Task: estimate the HSEsol result for ZrS3 (zirconium trisulfide) in P2_1/m (remark: the highest polar mode's).
Answer: TO phonon at Γ 554 cm⁻¹

Q: What does PET-OMAD, harmonic, on a structure that the potential relaxed and DFT didn't give for 3C-SiC in F-43m?
A: The TO phonon at Γ is 782 cm⁻¹.
Experiment gives SiC (F-43m) a zone-centre TO phonon of 796 cm⁻¹ (3C, bulk value).

Task: estimate the RPBE result for cubic tin telluride (remark: negative for an imaginary frequency, so the structure is unstable in this method).
Answer: TO phonon at Γ -55.2 cm⁻¹
Experiment gives it a zone-centre TO phonon of 3.2 meV, or 25.8 cm⁻¹ (rock salt, 4 K).

Task: estimate the vdW-DF2 result for LiF in Fm-3m.
Answer: TO phonon at Γ 266 cm⁻¹
As measured, it has a zone-centre TO phonon of 305 cm⁻¹ (rock-salt, far-IR reflectance).

Q: What does r2SCAN0 give for rocksalt ytterbium telluride?
A: The TO phonon at Γ is 106 cm⁻¹.
Experiment gives it a zone-centre TO phonon of 98 cm⁻¹ (IR).

Task: estimate the r2SCAN0 result for corundum-type Mg4Ta2O9 (remark: the highest polar mode's).
Answer: TO phonon at Γ 795 cm⁻¹

Task: estimate the AM05 result for rock-salt TiN in Fm-3m.
Answer: TO phonon at Γ 537 cm⁻¹

Q: What does HSE06 give for ZnTe (zinc telluride) in F-43m?
A: The TO phonon at Γ is 174 cm⁻¹.
In the lab, ZnTe (F-43m) shows a zone-centre TO phonon of 179 cm⁻¹.

Q: What does PBE+U give for rutile MnF2 in P42/mnm (remark: the highest polar mode's)?
A: The TO phonon at Γ is 320 cm⁻¹.

Q: What does PBEsol give for Aurivillius-phase strontium bismuth niobate in Cmc2_1 (remark: the highest polar mode's)?
A: The TO phonon at Γ is 869 cm⁻¹.

Task: estimate the r2SCAN+D4 result for zero-dimensional perovskite tetracesium lead hexabromide (remark: the highest polar mode's).
Answer: TO phonon at Γ 105 cm⁻¹

Q: What does r2SCAN+D4 give for Li3NiCoMnO6 in C2 (remark: the highest polar mode's)?
A: The TO phonon at Γ is 614 cm⁻¹.